With MS2, we obtain for SrMg₂Cu₂ (I4/mmm, tetragonal) a N(E) within ~0.2 eV of E_F of 0.542 states/eV per atom. Calculations on VWCr2 (Fm-3m) with HSE06 yield a N(E) within ~0.2 eV of E_F of 0.475 states/eV per atom and a mean Fermi velocity ⟨v_F⟩ of 6.273 10⁵ m/s. With LDA, we obtain for AgCuSn (Cc, monoclinic) a N(E) within ~0.2 eV of E_F of 0.279 states/eV per atom. Calculations on TiRh5 (Cmmm) with PBEsol yield a N(E) within ~0.2 eV of E_F of 1.071 states/eV per atom, a VRH shear modulus G of 149.2 GPa, a Young's modulus (Voigt–Reuss–Hill average) of 377.9 GPa, a ν_VRH of 0.266, a v_L (polycrystal) of 6.413 km s⁻¹ and a S-wave velocity of the polycrystalline material of 3.620 km s⁻¹. Calculations on Ti3S3Se2Te (R3) (at 2 GPa) with rVV10 yield a N(E) within ~0.2 eV of E_F of 0.349 states/eV per atom. Calculations on Ca₂PdCuP₂ (P6̄m2, hexagonal) with PBEsol yield a N(E) within ~0.2 eV of E_F of 0.232 states/eV per atom, a VRH shear modulus G of 40.78 GPa, a Young's modulus (Voigt–Reuss–Hill average) of 105.5 GPa, a C11 of 178.9 GPa, a C12 of 102.6 GPa and a C13 of 37.75 GPa. Calculations on Au₃AsTe₄ (I4̄2m, tetragonal) ((001) plane strained biaxially by +0.75%) with HSE06 yield a N(E) within ~0.2 eV of E_F of 0.225 states/eV per atom, an E(ε) − E(0) of 0.422 meV per atom and a mean biaxial stress (tension positive) of 0.326 GPa. With r²SCAN+SOC, we obtain for Ta₃Ti₃N₄ (P4mm, tetragonal) a N(E) within ~0.2 eV of E_F of 0.462 states/eV per atom.